compound & symmetry & system & method & remark & workfunction [eV] \\
\hline
AlCo$_2$Ti$_2$(100) surface & P4/mbm & d$_{slab}$ = 6.8 Å & DFT-LDA & - & 4.09 \\
Sr3Al2Sn2 & Immm & (100) surface, 11.1 Å film & HSE12s & - & 3.63 \\
Mo$_2$NbSe$_6$ & - & Nb$_{\mathrm{Mo}}$[0] (site 2 of 2) in a sheet, 27-atom supercell & hybrid DFT (HSE06) & - & 5.70 \\
Y4AgZn & P4/mmm & (101) surface, 10.2 Å film & r2SCAN+rVV10 & - & 3.02 \\
Ir5Co4 & I4/mmm & (100) surface, 7.8 Å film & hybrid DFT (HSE06) & not the ground state & 4.31 \\
CaMgYZn & P4mm & (110) surface, 12.6 Å film & hybrid DFT (HSE06) & - & 3.15 \\
CoFe$_2$(10-10) surface & P-3m1 & d$_{slab}$ = 13.7 Å & DFT (r2SCAN) & - & 4.32 \\
VPt4 & I4/m & (101) surface, 9.8 Å film & BEEF-vdW & - & 5.34 \\
Mg$_3$Rh$_2$Y$_3$Zn(10-10) surface & P-62m & d$_{slab}$ = 19.2 Å & SOGGA & - & 3.08 \\
LaPt(100) surface & Cmcm & d$_{slab}$ = 3.9 Å & DFT (PBEsol) & - & 2.47 \\
MgSc3Zn & - & (010) film, about 10 Å thick ({001} on the underlying tetragonal axes), with Li for the outermost Sc & hybrid DFT (HSE06) & doubtful & 3.15 \\
GaPdRuZn(110) surface & F-43m & d$_{slab}$ = 6.4 Å & hybrid DFT (HSE06) & - & 4.75 \\
Rh$_3$Y$_2$Zr(10-10) surface & P-3m1 & d$_{slab}$ = 16.3 Å & r2SCAN+SOC & - & 2.92 \\
Zr3FeN & Cmcm & (110) surface, 12.5 Å film & DFT (PBEsol) & - & 3.09 \\
Ir$_2$Sc$_3$Zn(101) surface & P4/mmm & d$_{slab}$ = 6.1 Å & DFT-LDA & - & 3.77 \\
Al$_5$RhRu$_4$(101) surface & P4/mmm & d$_{slab}$ = 8.7 Å & hybrid DFT (HSE06) & - & 3.96 \\